First-principles data

According to GGA-PBEsol, Bi diffusion in bulk fcc Cu (remark: the same calculation in r2SCAN missed its lab check) has an E(substitutional Bi) − E(most stable Bi state there) of 0.00 eV and an energy of substitutional Bi paired with an Cu-site vacancy, relative to the lowest-energy Bi state there of 0.64 eV.